First-principles data

Calculations on Ga2Si2O7 (#15) with HSE06 yield a calculated band gap of 5.98 eV.

Calculations on kyawthuite (bismuth antimonate) with DD-RSH-CAM with spin-orbit coupling yield a calculated band gap of 4.90 eV.

With HSEsol, we obtain for Ba12PbZn12ZrS28 (#87) a calculated band gap of 1.64 eV.

Calculations on ZnBe4Se5 (#82) with HSE06 yield a calculated band gap of 3.59 eV.